Computed values

According to DD-PBE0 on HSE06 geometries, a complex of barium on the hafnium site and tin on the hafnium site in monoclinic HfO$_{2}$ (-1 charge state, S = 1/2, symmetry close to C1) has a combined contribution of all barium atoms to the net spin magnetisation of 0.02 electrons, a combined contribution of all hafnium atoms to the net spin magnetisation of -0.02 electrons, a combined contribution of all oxygen atoms to the net spin magnetisation of 1.00 electrons and a combined contribution of all tin atoms to the net spin magnetisation of 0.00 electrons.